DFT results

formula, space group, system, functional, remark, ²⁹Si isotropic hyperfine coupling constant [MHz], silicon-29 dipolar hyperfine coupling constant (A∥ − A_iso)/2 [MHz]
diamond cubic Si, Fd-3m, "Pd on Si's site, charge +1, spin 1/2, about C3v symmetry, nucleus: Si with 4 Si at 2.35 to 2.36 Å, 5.85 Å from the atom with the most spin, mean of 3 alike", hybrid DFT (HSE06), the isotropic part lacks core polarization, -6.73, -1.65